DFT results

orthorhombic ErTb$_2$FeP$_2$ (space group Pnma, #62) / DFT-PBE / ΔE$_f$: -1.0 eV per atom
orthorhombic Pb$_2$HfSnO$_6$ (space group Pmm2, #25) / PET-OMAD-S (machine-learned potential) / average volume per atom: 14 Å3/atom
trigonal Mg$_2$ZnO$_3$ (space group P-3m1, #164), +2.4% equibiaxial strain in (0001), other strain components zero / DFT (LDA) / static ε$_r$: 16
cubic perovskite calcium stannate / DFT-PBE / ΔE$_f$: -2.1 eV per atom
IrCuAs2I2 (space group P21/c), at 8 GPa / PBE+D3(BJ) / distance from Ir to its farthest first-shell neighbor: 2.559 Å / relative volume change: -8.344 %
trigonal ScAl$_2$N$_3$ (space group P3m1, #156) / DFT-PBEsol (remark: without LO-TO splitting) / highest optical phonon frequency at Γ: 765 cm-1
cubic mercury(II) phosphide (Hg$_3$P$_2$) (space group Pn-3m, #224), cell parameters taken from Hg$_3$As$_2$ / DFT-PBE / mean distance to the closest neighbouring atom: 2.849 Å / average distance from the P site to its 6 nearest neighbors: 2.849 Å
tetragonal ordered In$_{0.5}$Ga$_{0.5}$P (space group P-4m2, #115) / DFT-r2SCAN / ΔE$_f$: -0.4 eV per atom